{"formula": "Ni_4/β-Si3N4(10-10), NH2 density 4.5 nm⁻², NH density 4.5 nm⁻²", "case": "lowest form found, unreacted with the surface", "xc": "HSE06+D3(BJ)//r2SCAN+rVV10", "remark": "the same calculation in r2SCAN+rVV10 missed its lab check; an atom lies within the surface; rests on an intact structure that is metastable against reacting with the surface", "energy cost of dividing into two surface-bound clusters with 2 and 2 atoms [eV]": 0.57}